CsNbCl3 in P63/mmc (on the lattice of CsVCl3) was studied in TASK (remark: doubtful: the k-mesh, or the interpolation on it, may be too coarse), where its density of states within about 0.2 eV of the Fermi level equals 0.522 states/eV per atom. Within rMS-RPBEl, Ag$_{2}$SnSbTe$_{4}$ in P2/m is found to have a density of states within about 0.2 eV of the Fermi level of 0.265 states/eV per atom. Co7Cu in Fm-3m was studied in PBEsol, where its density of states within about 0.2 eV of the Fermi level equals 1.151 states/eV per atom, its spin polarisation near the Fermi level equals -74.00 % and its largest spin moment on one atom equals 1.566 μB. An atomically thin sheet of Ge$_{2}$S$_{3}$Te (-0.8% in-plane biaxial strain) was studied in SCAN+rVV10, where its density of states within about 0.2 eV of the Fermi level equals 0.222 states/eV per atom. Y3ScAl4 in Im-3m was studied in HSE12s, where its density of states within about 0.2 eV of the Fermi level equals 0.262 states/eV per atom. CaAu$_{3}$Ni$_{2}$ in P6/mmm was studied in PBEsol, where its density of states within about 0.2 eV of the Fermi level equals 0.614 states/eV per atom, its spin polarisation near the Fermi level equals -17.48 %, its shear modulus (Hill average) equals 53.40 GPa, its Young's modulus (Hill average) equals 141.1 GPa, its elastic constant C11 equals 190.0 GPa and its elastic constant C12 equals 97.46 GPa. Within mBEEF, rock-salt mercury(II) selenide (pressurized to 3 GPa) is found to have a density of states within about 0.2 eV of the Fermi level of 0.495 states/eV per atom and a mean Fermi velocity of 6.721 10⁵ m/s. Within r2SCAN, Ti5Pd in P4/mmm (+1.6% uniaxial strain along [001], other dimensions held) is found to have a density of states within about 0.2 eV of the Fermi level of 1.141 states/eV per atom, an energy relative to the unstrained cell of 1.537 meV/atom and a uniaxial stress, positive in tension of 2.603 GPa. Within PBEsol, MgZnMo$_{2}$As$_{4}$ in P$\bar{3}$m1 is found to have a density of states within about 0.2 eV of the Fermi level of 0.326 states/eV per atom. Within r2SCAN, LuGeSi in Cmcm (on the lattice of YGeSi) is found to have a density of states within about 0.2 eV of the Fermi level of 0.387 states/eV per atom, a shear modulus (Hill average) of 45.99 GPa, a Young's modulus (Hill average) of 110.8 GPa, a Poisson's ratio (Hill average) of 0.204, a longitudinal speed of sound in a polycrystal of 4.117 km/s and a transverse speed of sound in a polycrystal of 2.510 km/s. Within HSE06, BaCu$_{2}$O$_{3}$ in Cmmm (+0.5% biaxial strain parallel to (001)) is found to have a density of states within about 0.2 eV of the Fermi level of 0.185 states/eV per atom. Within MS0, Ag$_{3}$In$_{2}$ in P$\bar{3}$m1 is found to have a density of states within about 0.2 eV of the Fermi level of 0.252 states/eV per atom. Within WC, Fe3Ir in P63/mmc (+3% biaxial strain in the (0001) plane) is found to have a density of states within about 0.2 eV of the Fermi level of 1.321 states/eV per atom. NbIr$_{2}$ in Cmcm (at the lattice parameters of CrIr$_{2}$) was studied in MS1, where its density of states within about 0.2 eV of the Fermi level equals 0.689 states/eV per atom. RhZn7 in Fm-3m was studied in PBEsol (remark: doubtful), where its density of states within about 0.2 eV of the Fermi level equals 0.321 states/eV per atom. Within LDA, Mg$_{4}$IrPtAl$_{2}$ in P$\bar{6}$m2 (-1% biaxial strain parallel to (0001)) is found to have a density of states within about 0.2 eV of the Fermi level of 0.406 states/eV per atom.